Computed values

BaRh<sub>5</sub>Sb<sub>2</sub> [Immm]
functional: DFT-r2SCAN
absorptive part of the interband relative permittivity at 0.5 eV: 60
absorptive part of the interband relative permittivity at 0.75 eV: 43
absorptive part of the interband relative permittivity at 1 eV: 37
absorptive part of the interband relative permittivity at 1.25 eV: 37
absorptive part of the interband relative permittivity at 1.5 eV: 29
absorptive part of the interband relative permittivity at 2 eV: 21

In5Bi [Cmmm]
functional: DFT-r2SCAN
absorptive part of the interband relative permittivity at 3 eV: 7.9
absorptive part of the interband relative permittivity at 5 eV: 1.5

Y4InTe2Se [P2/m]
functional: r2SCAN+rVV10
absorptive part of the interband relative permittivity at 0.5 eV: 15
absorptive part of the interband relative permittivity at 0.75 eV: 18
absorptive part of the interband relative permittivity at 1 eV: 17
absorptive part of the interband relative permittivity at 1.25 eV: 14
absorptive part of the interband relative permittivity at 1.5 eV: 12
absorptive part of the interband relative permittivity at 2 eV: 9.0

Ca2Zn3InGa4 [P-4m2]
functional: DFT-r2SCAN
absorptive part of the interband relative permittivity at 3 eV: 21
absorptive part of the interband relative permittivity at 5 eV: 5.4

MgPd<sub>2</sub>Zn<sub>2</sub> [P4/mbm]
functional: DFT-r2SCAN
absorptive part of the interband relative permittivity at 3 eV: 8.6
absorptive part of the interband relative permittivity at 5 eV: 5.2

Sr<sub>6</sub>Au<sub>5</sub> [Immm]
functional: DFT-r2SCAN
absorptive part of the interband relative permittivity at 0.5 eV: 82
absorptive part of the interband relative permittivity at 0.75 eV: 35
absorptive part of the interband relative permittivity at 1 eV: 22
absorptive part of the interband relative permittivity at 1.25 eV: 14
absorptive part of the interband relative permittivity at 1.5 eV: 9.3
absorptive part of the interband relative permittivity at 2 eV: 4.3

SrGa<sub>3</sub>Al [I4mm]
functional: DFT-r2SCAN
absorptive part of the interband relative permittivity at 0.5 eV: 41
absorptive part of the interband relative permittivity at 0.75 eV: 33
absorptive part of the interband relative permittivity at 1 eV: 21
absorptive part of the interband relative permittivity at 1.25 eV: 17
absorptive part of the interband relative permittivity at 1.5 eV: 23
absorptive part of the interband relative permittivity at 2 eV: 26

AgZnIn<sub>2</sub> [Amm2]
functional: DFT-r2SCAN
absorptive part of the interband relative permittivity at 0.5 eV: 75
absorptive part of the interband relative permittivity at 0.75 eV: 71
absorptive part of the interband relative permittivity at 1 eV: 65
absorptive part of the interband relative permittivity at 1.25 eV: 48
absorptive part of the interband relative permittivity at 1.5 eV: 42
absorptive part of the interband relative permittivity at 2 eV: 19

Sc<sub>4</sub>RuAl [C2/c]
functional: DFT-r2SCAN
absorptive part of the interband relative permittivity at 0.5 eV: 82
absorptive part of the interband relative permittivity at 0.75 eV: 48
absorptive part of the interband relative permittivity at 1 eV: 32
absorptive part of the interband relative permittivity at 1.25 eV: 25
absorptive part of the interband relative permittivity at 1.5 eV: 21
absorptive part of the interband relative permittivity at 2 eV: 14

Ti3Al [Pm-3n]
functional: DFT-r2SCAN
absorptive part of the interband relative permittivity at 0.5 eV: 99
absorptive part of the interband relative permittivity at 0.75 eV: 55
absorptive part of the interband relative permittivity at 1 eV: 50
absorptive part of the interband relative permittivity at 1.25 eV: 37
absorptive part of the interband relative permittivity at 1.5 eV: 31
absorptive part of the interband relative permittivity at 2 eV: 21

BaAgAu3 [Cmcm]
functional: DFT-r2SCAN
absorptive part of the interband relative permittivity at 0.5 eV: 18
absorptive part of the interband relative permittivity at 0.75 eV: 22
absorptive part of the interband relative permittivity at 1 eV: 31
absorptive part of the interband relative permittivity at 1.25 eV: 35
absorptive part of the interband relative permittivity at 1.5 eV: 27
absorptive part of the interband relative permittivity at 2 eV: 14

Ta2Nb5Mo4 [C2/m]
functional: DFT-r2SCAN
absorptive part of the interband relative permittivity at 3 eV: 20
absorptive part of the interband relative permittivity at 5 eV: 20